Relaxed structures from a DFT study of Li on Ga's site at the threading edge (a-type) dislocation in GaN (P63mc)

They can include metastable forms and reference structures, such as a clean host or a free molecule. Learned potentials proposed many of the starting structures, and made any amorphous part.

The defect in the dipole's cell (Ga339LiN340), relaxed in r2SCAN:
680
Lattice="27.1075 0 -0.0001 1.6682 27.6389 -0.0003 0 0 10.3674" pbc="T T T"
Ga 16.113 0.294 -0.001
Ga 26.238 0.381 -0.001
Ga 12.714 0.484 0
Ga 2.539 0.554 -0.001
Ga 5.94 0.695 -0.001
Ga 9.311 0.669 0
Ga 7.632 3.456 -0.001
Ga 19.622 11.158 -0.001
Ga 10.704 17.378 -0.001
Ga 12.336 20.105 -0.001
Ga 9.193 20.175 -0.001
Ga 16.01 25.347 -0.001
Ga 12.619 25.536 -0.001
Ga 9.279 25.62 -0.001
Ga 21.169 19.266 0.103
N 18.024 8.426 1.947
N 21.158 8.38 1.947
N 24.298 8.429 1.946
N 14.928 8.563 1.946
N 27.405 8.572 1.944
N 3.32 8.797 1.935
N 11.911 8.778 1.938
N 6.136 9.194 1.887
N 9.094 9.176 1.89
N 19.626 11.173 1.939
N 22.694 11.171 1.938
N 16.586 11.306 1.94
N 25.74 11.302 1.939
N 1.627 11.532 1.937
N 13.596 11.528 1.939
N 4.562 11.828 1.922
N 10.666 11.818 1.924
N 7.618 11.943 1.918
N 21.159 13.917 1.928
N 18.146 14.032 1.932
N 24.177 14.018 1.93
N 15.175 14.283 1.939
N 27.151 14.273 1.937
N 3.021 14.521 1.934
N 12.202 14.521 1.935
N 6.072 14.659 1.932
N 9.158 14.659 1.933
N 19.679 16.717 1.915
N 22.643 16.696 1.912
N 16.752 17.03 1.938
N 25.57 17.007 1.935
N 1.456 17.239 1.938
N 13.762 17.252 1.94
N 4.514 17.383 1.939
N 7.614 17.433 1.94
N 10.71 17.389 1.941
N 21.171 19.498 1.908
N 23.898 19.737 1.925
N 18.425 19.765 1.931
N 26.888 19.944 1.935
N 15.428 19.972 1.939
N 2.881 20.085 1.943
N 12.336 20.106 1.945
N 6.032 20.165 1.946
N 9.193 20.173 1.946
N 19.48 0.172 1.965
N 22.843 0.209 1.967
N 16.114 0.264 1.969
N 26.238 0.347 1.963
N 2.538 0.521 1.964
N 12.715 0.454 1.967
N 9.312 0.647 1.971
N 5.94 0.672 1.97
N 17.837 2.919 1.962
N 21.154 2.89 1.961
N 14.493 3.038 1.964
N 24.487 2.951 1.961
N 0.752 3.086 1.962
N 11.092 3.238 1.969
N 4.169 3.274 1.967
N 7.632 3.447 1.982
N 19.527 5.625 1.956
N 22.788 5.632 1.955
N 16.262 5.698 1.958
N 26.07 5.717 1.957
N 2.288 5.877 1.961
N 12.958 5.851 1.963
N 9.555 6.124 1.975
N 5.704 6.15 1.973
N 17.539 22.543 1.971
N 24.746 22.503 1.968
N 14.174 22.749 1.96
N 28.13 22.698 1.956
N 4.333 22.833 1.955
N 7.613 22.893 1.955
N 10.884 22.865 1.957
N 19.432 25.12 1.978
N 22.847 25.092 1.977
N 16.004 25.319 1.966
N 26.282 25.25 1.964
N 2.577 25.427 1.96
N 12.618 25.511 1.964
N 5.944 25.565 1.961
N 9.278 25.598 1.963
N 21.132 22.304 2.303
Ga 19.489 2.019 2.59
Ga 16.144 2.11 2.592
Ga 22.829 2.052 2.591
Ga 26.199 2.183 2.592
Ga 12.757 2.298 2.594
Ga 2.495 2.359 2.594
Ga 5.925 2.531 2.597
Ga 9.333 2.507 2.598
Ga 21.157 4.729 2.59
Ga 17.878 4.759 2.591
Ga 24.446 4.787 2.59
Ga 0.662 4.918 2.591
Ga 14.576 4.876 2.592
Ga 4.055 5.109 2.595
Ga 11.201 5.076 2.597
Ga 7.641 5.311 2.635
Ga 16.429 7.534 2.593
Ga 19.577 7.462 2.592
Ga 22.743 7.468 2.591
Ga 25.899 7.551 2.592
Ga 1.902 7.697 2.592
Ga 13.33 7.676 2.594
Ga 4.913 7.908 2.591
Ga 10.318 7.888 2.593
Ga 21.159 10.209 2.591
Ga 18.068 10.258 2.592
Ga 24.254 10.261 2.591
Ga 15.021 10.402 2.592
Ga 27.31 10.409 2.591
Ga 3.198 10.635 2.587
Ga 12.029 10.621 2.588
Ga 6.115 10.983 2.586
Ga 9.114 10.97 2.587
Ga 19.623 12.992 2.589
Ga 22.694 12.989 2.588
Ga 16.59 13.137 2.589
Ga 25.735 13.131 2.588
Ga 1.61 13.374 2.587
Ga 13.613 13.372 2.588
Ga 4.581 13.639 2.589
Ga 10.645 13.632 2.589
Ga 7.615 13.742 2.589
Ga 21.156 15.717 2.583
Ga 18.13 15.849 2.584
Ga 24.192 15.831 2.583
Ga 15.185 16.127 2.588
Ga 27.141 16.115 2.586
Ga 3.024 16.349 2.588
Ga 12.198 16.351 2.59
Ga 6.076 16.479 2.589
Ga 9.152 16.479 2.59
Ga 19.719 18.521 2.564
Ga 22.605 18.494 2.561
Ga 25.469 18.847 2.586
Ga 16.851 18.874 2.589
Ga 1.374 19.075 2.587
Ga 13.84 19.09 2.589
Ga 4.477 19.213 2.588
Ga 10.747 19.22 2.589
Ga 7.614 19.262 2.589
Ga 19.16 21.503 2.593
Ga 23.124 21.463 2.595
Ga 15.788 21.788 2.579
Ga 26.507 21.753 2.577
Ga 2.715 21.912 2.584
Ga 12.496 21.936 2.586
Ga 5.987 21.997 2.587
Ga 9.24 22.006 2.588
Ga 21.135 24.237 2.59
Ga 24.605 24.337 2.582
Ga 17.671 24.381 2.583
Ga 28.025 24.527 2.586
Ga 14.269 24.585 2.587
Ga 4.288 24.668 2.588
Ga 7.616 24.731 2.589
Ga 10.929 24.704 2.589
Ga 19.45 26.98 2.588
Ga 22.834 26.951 2.588
Ga 26.235 27.088 2.59
Ga 16.048 27.162 2.591
Ga 2.536 27.261 2.591
Ga 5.932 27.408 2.591
Ga 9.289 27.447 2.592
Ga 12.648 27.357 2.592
Ga 7.61 8.453 2.716
N 21.158 4.747 4.548
N 17.88 4.776 4.549
N 24.445 4.808 4.548
N 0.657 4.943 4.549
N 16.436 7.532 4.538
N 19.579 7.465 4.539
N 22.741 7.472 4.538
N 25.892 7.552 4.536
N 1.884 7.689 4.531
N 13.347 7.665 4.534
N 4.879 7.884 4.52
N 10.35 7.863 4.523
N 7.608 8.161 4.509
N 18.063 10.248 4.533
N 21.159 10.204 4.533
N 24.259 10.252 4.532
N 15.013 10.384 4.533
N 27.318 10.393 4.531
N 3.207 10.617 4.527
N 12.019 10.6 4.529
N 6.129 10.941 4.504
N 9.098 10.926 4.506
N 19.616 12.979 4.526
N 22.701 12.977 4.525
N 16.574 13.116 4.528
N 25.751 13.112 4.526
N 13.597 13.349 4.531
N 1.626 13.353 4.529
N 4.596 13.616 4.521
N 10.629 13.607 4.523
N 7.615 13.721 4.518
N 21.155 15.698 4.512
N 18.111 15.824 4.517
N 24.209 15.807 4.514
N 15.175 16.105 4.531
N 27.15 16.094 4.528
N 3.035 16.331 4.53
N 12.187 16.331 4.531
N 6.08 16.464 4.529
N 9.147 16.464 4.529
N 22.636 18.444 4.472
N 19.686 18.471 4.476
N 25.462 18.828 4.524
N 16.858 18.855 4.529
N 1.372 19.06 4.534
N 13.842 19.073 4.537
N 4.477 19.206 4.537
N 10.747 19.211 4.538
N 7.614 19.257 4.537
N 26.506 21.757 4.549
N 2.713 21.92 4.547
N 12.498 21.94 4.549
N 5.987 22.005 4.546
N 9.241 22.013 4.547
N 19.489 2.044 4.556
N 16.142 2.138 4.557
N 22.831 2.079 4.554
N 26.201 2.216 4.553
N 12.753 2.33 4.559
N 2.497 2.393 4.557
N 9.329 2.532 4.568
N 5.927 2.556 4.567
N 14.58 4.896 4.552
N 4.051 5.137 4.559
N 11.203 5.103 4.561
N 7.637 5.325 4.593
N 19.174 21.52 4.581
N 23.114 21.479 4.577
N 15.79 21.789 4.551
N 21.131 24.209 4.589
N 17.661 24.412 4.556
N 24.613 24.37 4.554
N 14.264 24.608 4.554
N 28.028 24.556 4.551
N 4.291 24.691 4.551
N 7.617 24.75 4.552
N 10.927 24.722 4.553
N 19.449 27.004 4.56
N 22.832 26.974 4.56
N 26.24 27.124 4.555
N 16.041 27.196 4.558
N 2.54 27.296 4.554
N 5.936 27.437 4.557
N 12.642 27.385 4.559
N 9.288 27.47 4.558
Ga 19.48 0.193 5.187
Ga 22.84 0.234 5.184
Ga 16.115 0.29 5.185
Ga 26.238 0.381 5.183
Ga 12.714 0.484 5.184
Ga 2.539 0.554 5.183
Ga 5.94 0.694 5.183
Ga 9.312 0.668 5.184
Ga 17.839 2.936 5.182
Ga 21.154 2.908 5.182
Ga 24.485 2.973 5.181
Ga 0.75 3.115 5.181
Ga 14.495 3.061 5.182
Ga 4.168 3.306 5.181
Ga 11.092 3.267 5.181
Ga 7.632 3.456 5.183
Ga 19.529 5.632 5.18
Ga 22.786 5.64 5.179
Ga 16.268 5.704 5.179
Ga 26.064 5.727 5.177
Ga 2.28 5.887 5.172
Ga 12.967 5.857 5.174
Ga 9.554 6.143 5.171
Ga 5.706 6.175 5.17
Ga 18.025 8.416 5.182
Ga 21.158 8.374 5.181
Ga 24.297 8.422 5.181
Ga 14.932 8.546 5.182
Ga 27.401 8.558 5.181
Ga 3.311 8.775 5.179
Ga 11.919 8.755 5.181
Ga 6.165 9.139 5.159
Ga 9.062 9.12 5.161
Ga 19.621 11.158 5.183
Ga 22.697 11.157 5.182
Ga 16.576 11.285 5.182
Ga 25.75 11.283 5.181
Ga 1.637 11.51 5.178
Ga 13.586 11.504 5.18
Ga 4.581 11.801 5.175
Ga 10.646 11.789 5.176
Ga 7.617 11.919 5.174
Ga 21.158 13.896 5.182
Ga 18.13 14.007 5.182
Ga 24.193 13.994 5.181
Ga 15.159 14.26 5.18
Ga 27.167 14.252 5.178
Ga 3.038 14.501 5.18
Ga 12.184 14.499 5.181
Ga 6.079 14.645 5.179
Ga 9.151 14.644 5.18
Ga 19.662 16.676 5.181
Ga 22.659 16.657 5.179
Ga 16.741 17.013 5.18
Ga 25.581 16.992 5.178
Ga 1.465 17.224 5.182
Ga 13.752 17.234 5.183
Ga 4.519 17.374 5.182
Ga 7.614 17.426 5.182
Ga 10.705 17.378 5.183
Ga 23.873 19.727 5.173
Ga 18.448 19.755 5.18
Ga 26.876 19.939 5.181
Ga 15.439 19.965 5.184
Ga 2.876 20.086 5.182
Ga 12.341 20.104 5.183
Ga 6.03 20.169 5.182
Ga 9.195 20.175 5.183
Ga 24.74 22.535 5.184
Ga 17.539 22.575 5.189
Ga 28.122 22.722 5.18
Ga 14.181 22.768 5.181
Ga 4.331 22.853 5.181
Ga 7.614 22.909 5.181
Ga 10.888 22.88 5.182
Ga 19.417 25.147 5.197
Ga 22.857 25.115 5.197
Ga 16.003 25.35 5.186
Ga 26.281 25.284 5.185
Ga 2.576 25.459 5.183
Ga 12.619 25.535 5.183
Ga 5.945 25.589 5.182
Ga 9.279 25.619 5.183
Ga 21.169 19.2 5.303
Ga 21.099 22.359 5.282
N 22.843 0.208 7.148
N 26.239 0.348 7.146
N 2.539 0.521 7.147
N 17.838 2.918 7.146
N 21.154 2.889 7.145
N 14.492 3.038 7.147
N 24.487 2.951 7.144
N 0.752 3.086 7.145
N 19.527 5.625 7.14
N 22.787 5.631 7.139
N 16.262 5.698 7.142
N 26.07 5.717 7.14
N 2.288 5.878 7.145
N 12.958 5.851 7.147
N 18.024 8.426 7.131
N 21.158 8.38 7.13
N 24.297 8.429 7.13
N 14.928 8.563 7.13
N 27.405 8.572 7.128
N 3.32 8.796 7.119
N 11.911 8.778 7.122
N 6.136 9.194 7.071
N 9.094 9.176 7.074
N 19.626 11.173 7.122
N 22.693 11.171 7.122
N 16.586 11.306 7.124
N 25.74 11.302 7.122
N 1.628 11.532 7.121
N 13.596 11.527 7.123
N 4.562 11.828 7.106
N 10.666 11.818 7.107
N 7.618 11.943 7.102
N 21.159 13.917 7.111
N 18.145 14.031 7.116
N 24.178 14.017 7.114
N 15.175 14.282 7.122
N 27.151 14.273 7.12
N 3.021 14.521 7.118
N 12.202 14.521 7.119
N 6.072 14.659 7.116
N 9.158 14.659 7.116
N 19.676 16.717 7.1
N 22.645 16.696 7.097
N 16.751 17.029 7.119
N 25.571 17.006 7.116
N 1.457 17.239 7.122
N 13.761 17.252 7.124
N 4.514 17.383 7.123
N 7.614 17.433 7.124
N 10.71 17.389 7.124
N 21.17 19.474 7.096
N 23.901 19.731 7.096
N 18.422 19.761 7.103
N 26.891 19.944 7.121
N 15.426 19.972 7.124
N 2.882 20.085 7.126
N 12.335 20.106 7.128
N 6.032 20.165 7.129
N 9.193 20.173 7.13
N 17.521 22.549 7.143
N 24.764 22.509 7.139
N 14.17 22.749 7.14
N 28.134 22.699 7.137
N 4.335 22.833 7.137
N 7.613 22.893 7.138
N 10.883 22.865 7.139
N 26.288 25.252 7.148
N 2.579 25.428 7.143
N 12.616 25.512 7.147
N 5.944 25.565 7.145
N 9.278 25.599 7.146
N 19.48 0.168 7.153
N 16.113 0.265 7.15
N 12.714 0.455 7.15
N 9.311 0.648 7.154
N 5.94 0.672 7.153
N 11.091 3.238 7.152
N 4.169 3.274 7.151
N 7.632 3.448 7.165
N 9.555 6.124 7.158
N 5.704 6.15 7.156
N 21.114 22.328 7.23
N 19.414 25.121 7.155
N 22.862 25.089 7.155
N 15.998 25.321 7.15
Ga 19.489 2.017 7.777
Ga 16.143 2.11 7.777
Ga 22.829 2.052 7.776
Ga 26.199 2.183 7.776
Ga 12.757 2.299 7.778
Ga 2.495 2.359 7.778
Ga 5.925 2.531 7.781
Ga 9.332 2.507 7.782
Ga 21.157 4.729 7.775
Ga 17.878 4.758 7.775
Ga 24.446 4.787 7.774
Ga 0.662 4.918 7.774
Ga 14.576 4.877 7.775
Ga 4.055 5.109 7.779
Ga 11.201 5.076 7.78
Ga 7.641 5.311 7.818
Ga 16.429 7.534 7.776
Ga 19.577 7.462 7.776
Ga 22.742 7.468 7.775
Ga 25.899 7.551 7.775
Ga 1.902 7.697 7.776
Ga 13.33 7.676 7.777
Ga 4.913 7.908 7.775
Ga 10.318 7.888 7.777
Ga 21.159 10.209 7.775
Ga 18.068 10.258 7.776
Ga 24.254 10.261 7.775
Ga 15.02 10.402 7.775
Ga 27.31 10.409 7.774
Ga 3.198 10.635 7.77
Ga 12.029 10.621 7.772
Ga 6.115 10.983 7.77
Ga 9.114 10.97 7.771
Ga 19.623 12.992 7.773
Ga 22.694 12.99 7.772
Ga 16.589 13.137 7.773
Ga 25.736 13.13 7.772
Ga 1.61 13.373 7.77
Ga 13.613 13.372 7.771
Ga 4.581 13.639 7.772
Ga 10.645 13.632 7.773
Ga 7.615 13.742 7.772
Ga 21.156 15.718 7.768
Ga 18.128 15.848 7.77
Ga 24.193 15.831 7.768
Ga 15.184 16.126 7.771
Ga 27.142 16.114 7.77
Ga 3.025 16.349 7.773
Ga 12.197 16.351 7.774
Ga 6.076 16.479 7.773
Ga 9.152 16.479 7.774
Ga 19.712 18.521 7.762
Ga 22.612 18.494 7.76
Ga 25.472 18.844 7.77
Ga 16.848 18.873 7.773
Ga 1.376 19.075 7.772
Ga 13.838 19.09 7.774
Ga 4.477 19.213 7.772
Ga 10.746 19.22 7.773
Ga 7.614 19.262 7.772
Ga 19.134 21.506 7.801
Ga 23.161 21.462 7.798
Ga 15.779 21.789 7.773
Ga 26.517 21.754 7.769
Ga 2.717 21.912 7.768
Ga 12.493 21.937 7.77
Ga 5.988 21.997 7.77
Ga 9.239 22.006 7.771
Ga 21.132 24.213 7.823
Ga 24.611 24.339 7.779
Ga 17.664 24.383 7.781
Ga 28.028 24.527 7.772
Ga 14.266 24.585 7.774
Ga 4.289 24.668 7.772
Ga 7.616 24.731 7.773
Ga 10.928 24.704 7.773
Ga 22.835 26.945 7.784
Ga 19.448 26.976 7.785
Ga 26.236 27.089 7.775
Ga 16.047 27.164 7.777
Ga 2.537 27.262 7.775
Ga 5.933 27.409 7.775
Ga 9.289 27.447 7.775
Ga 12.647 27.358 7.776
Ga 7.61 8.453 7.899
N 19.489 2.05 9.74
N 16.137 2.145 9.741
N 22.836 2.088 9.738
N 26.203 2.218 9.737
N 12.752 2.331 9.743
N 2.498 2.394 9.741
N 21.159 4.749 9.732
N 17.88 4.778 9.733
N 24.447 4.811 9.731
N 0.657 4.943 9.733
N 14.579 4.899 9.735
N 4.051 5.137 9.742
N 11.203 5.103 9.745
N 16.436 7.533 9.722
N 19.579 7.465 9.723
N 22.741 7.473 9.722
N 25.893 7.553 9.72
N 1.884 7.689 9.714
N 13.347 7.666 9.717
N 4.879 7.884 9.704
N 10.35 7.863 9.707
N 7.608 8.16 9.693
N 18.063 10.248 9.717
N 21.159 10.204 9.716
N 24.259 10.253 9.716
N 15.013 10.384 9.717
N 27.318 10.393 9.715
N 3.208 10.616 9.71
N 12.019 10.6 9.713
N 6.13 10.941 9.688
N 9.098 10.926 9.69
N 19.616 12.979 9.71
N 22.7 12.977 9.709
N 16.574 13.116 9.712
N 25.751 13.112 9.71
N 1.628 13.35 9.712
N 13.595 13.346 9.714
N 4.597 13.615 9.705
N 10.629 13.606 9.707
N 7.615 13.72 9.702
N 21.155 15.698 9.695
N 18.114 15.825 9.702
N 24.207 15.809 9.699
N 15.169 16.096 9.714
N 27.156 16.086 9.712
N 3.037 16.329 9.713
N 12.185 16.329 9.715
N 6.08 16.464 9.712
N 9.147 16.463 9.713
N 19.687 18.48 9.671
N 22.634 18.453 9.667
N 16.833 18.829 9.711
N 25.486 18.804 9.706
N 1.382 19.057 9.718
N 13.832 19.07 9.721
N 4.48 19.205 9.72
N 10.743 19.21 9.722
N 7.614 19.256 9.721
N 23.268 21.422 9.725
N 19.015 21.462 9.73
N 15.754 21.791 9.739
N 26.539 21.759 9.736
N 2.723 21.92 9.731
N 12.487 21.941 9.732
N 5.989 22.006 9.73
N 9.239 22.013 9.73
N 21.132 24.342 9.745
N 17.662 24.414 9.748
N 24.612 24.372 9.746
N 14.261 24.611 9.739
N 28.031 24.558 9.736
N 4.292 24.692 9.735
N 10.926 24.723 9.737
N 7.617 24.75 9.735
N 19.432 27.028 9.75
N 22.85 26.999 9.748
N 26.243 27.126 9.739
N 16.038 27.198 9.743
N 2.542 27.298 9.738
N 5.936 27.438 9.741
N 12.641 27.387 9.743
N 9.287 27.471 9.742
N 9.328 2.532 9.752
N 5.927 2.556 9.751
N 7.636 5.325 9.777
Li 21.119 22.337 10.025
Ga 6.165 9.139 10.343
Ga 9.062 9.12 10.345
Ga 23.909 19.724 10.347
Ga 19.48 0.192 10.36
Ga 22.843 0.239 10.366
Ga 17.837 2.937 10.364
Ga 21.155 2.908 10.364
Ga 24.487 2.976 10.364
Ga 0.751 3.115 10.364
Ga 14.493 3.063 10.365
Ga 4.168 3.306 10.364
Ga 11.091 3.267 10.365
Ga 19.529 5.632 10.363
Ga 22.787 5.641 10.363
Ga 16.267 5.704 10.362
Ga 26.065 5.728 10.361
Ga 2.28 5.888 10.356
Ga 12.966 5.858 10.358
Ga 9.553 6.143 10.354
Ga 5.706 6.174 10.353
Ga 18.025 8.416 10.366
Ga 21.158 8.374 10.365
Ga 24.297 8.422 10.364
Ga 14.932 8.546 10.366
Ga 27.401 8.558 10.364
Ga 3.312 8.774 10.363
Ga 11.918 8.755 10.365
Ga 22.697 11.157 10.366
Ga 16.576 11.285 10.366
Ga 25.75 11.283 10.365
Ga 1.638 11.509 10.362
Ga 13.585 11.502 10.364
Ga 4.581 11.8 10.359
Ga 10.646 11.789 10.36
Ga 7.617 11.918 10.357
Ga 21.158 13.897 10.365
Ga 18.131 14.009 10.366
Ga 24.191 13.996 10.365
Ga 27.17 14.248 10.362
Ga 15.156 14.255 10.364
Ga 3.039 14.5 10.363
Ga 12.184 14.498 10.364
Ga 6.079 14.645 10.363
Ga 9.15 14.644 10.364
Ga 19.666 16.686 10.363
Ga 22.654 16.666 10.361
Ga 16.733 17.003 10.364
Ga 25.588 16.982 10.362
Ga 1.467 17.222 10.364
Ga 13.75 17.232 10.366
Ga 4.52 17.373 10.366
Ga 7.614 17.426 10.366
Ga 18.411 19.754 10.351
Ga 26.885 19.938 10.361
Ga 15.43 19.964 10.363
Ga 2.881 20.086 10.365
Ga 6.032 20.169 10.366
Ga 24.745 22.52 10.356
Ga 17.539 22.557 10.357
Ga 28.133 22.723 10.363
Ga 14.17 22.768 10.365
Ga 4.334 22.853 10.365
Ga 7.614 22.909 10.365
Ga 10.883 22.881 10.366
Ga 19.466 25.139 10.358
Ga 22.81 25.112 10.358
Ga 26.274 25.282 10.366
Ga 2.576 25.46 10.366
Ga 5.945 25.59 10.366
